DFT results

compound; space group; case; theory; thermoelectric power for 10²⁰ electrons/cm³ at room temperature assuming a relaxation time inversely proportional to the density of states [uV/K]; S (p = 10²⁰ cm⁻³, T = 300 K, τ⁻¹ ∝ DOS) [uV/K]
cubic Y3HfPt4PbBi3; #215; temperature: 300, doping: 20; scattering in proportion to the density of states in r2SCAN with spin-orbit coupling; -41; 43
Bi2PoTe2; C2/m; temperature: 300, doping: 20; scattering in proportion to the density of states in r2SCAN with spin-orbit coupling; -18; 8